B3LYP-D4/C-PCM gives the first transition state in the aqueous oxidation of the Ga-P bond of Ga(OH)$_{2}$(H$_{2}$O)-PH$_{2}$ (a cluster model of GaP) by H$_{2}$O$_{2}$ (2 further explicit waters, etchant at 1 mol/L, multistep oxidation; at this point: Ga-O forms and 2 H transfers) a distance between the central Ga and the leaving P of 2.338 Å, a magnitude of the imaginary frequency ν‡ of 851 cm^-1, an incipient Ga–O bond length of 2.102 Å and a ∠(incoming group···central atom–leaving group) of 95 degrees.

B3LYP-D4/C-PCM predicts that the GaP model cluster Ga(OH)$_{2}$(H$_{2}$O)-PH$_{2}$ at the second transition state of its gallium–phosphorus bond scission by HF in aqueous medium (3 further explicit waters, etchant at 1 mol/L, direct path with no adduct; at this point: Ga-F forms, Ga-P breaks and H transfer) has a distance between the central Ga and the leaving P of 2.517 Å, a magnitude of the imaginary frequency ν‡ of 51 cm^-1, an incipient Ga–F bond length of 2.447 Å and a ∠(incoming group···central atom–leaving group) of 174 degrees.